orthorhombic Nb2VGe6 in C222, No. 21 by r2SCAN meta-GGA → magnetization M 0.00 μB per atom
monoclinic Y4GeAs2Se in P2/m, No. 10 by r2SCAN meta-GGA → DOS at E_F 0.12 per eV per atom
monoclinic WO3 (tungsten trioxide) in P21/c, No. 14 by r2SCAN shifted to the HSE06 gap → refractive index extrapolated to infinite wavelength 2.25, ε_∞ 5.07, n(589 nm) 2.35, birefringence in the long-wavelength limit 0.111, birefringence value (Δn) at λ = 589 nm 0.150, Abbe value 17; vs experiment: WO3 (phase not stated): refractive index = 2 (at 2000 nm, probably evaporated film), electronic permittivity = 5 (298 K, evaporated film)
HfTiPt6 in P4/mmm by r2SCAN meta-GGA → ρλ along the worst axis 66.4 ×10⁻¹⁶ Ω m²
Pb2CdO2IBr in Cm by r2SCAN shifted to the HSE06 gap + spin-orbit coupling → direct-transition absorption onset at α = 1 × 10⁴ cm⁻¹ 2.97 eV, calculated blueshift of the absorption onset from the bandgap 0.24 eV, direct-transition absorption onset at α = 10 × 10⁴ cm⁻¹ 3.63 eV, absorption coefficient at 589 nm from direct transitions 0.00 per μm, photovoltaic efficiency limit of a 0.5 μm film from direct optical transitions 4.5 %
tetragonal RbMnTe2 in I-4m2, No. 119 by r2SCAN+rVV10 → Mn atomic magnetic moment μ(Mn) 4.13 μB, Te atomic magnetic moment μ(Te) -0.14 μB
rhombohedral Tl3La3US8 in R-3m, No. 166 by r2SCAN+rVV10 → effective mass of electrons 23.00 m₀
hexagonal CaRh6Sb3As in P-6m2, No. 187, 121Sb Mössbauer effect by r2SCAN meta-GGA → antimony isomer shift referenced to InSb 1.91 mm/s, eQV_zz(Sb) 5.02 mm/s, Sb-site V_zz 11.4 ×10²¹ V/m², asymmetry parameter of the electric field gradient at Sb 0.99
rhombohedral In2AlMoO6 in R3, No. 146 by r2SCAN+U → avg. Bader charge (In) 1.95 e, avg. Bader charge (Al) 2.59 e, avg. Bader charge (Mo) 1.94 e, avg. Bader charge (O) -1.40 e
tetragonal AcRhSiN in P4/nmm, No. 129 by r2SCAN meta-GGA → λ_dip (reflectance) 650 nm, dip reflectance 23 %
Ba2Mg4AlGe3 in P-4m2 by r2SCAN meta-GGA → NN Mg–Ge separation 2.70 Å, NN Mg–Al separation 2.82 Å, NN Ba–Ge separation 3.54 Å
monoclinic V5S8 (pentavanadium octasulfide) in C2/m, No. 12 by r2SCAN meta-GGA → energy separation to the next valence band of the same spin 0.33 eV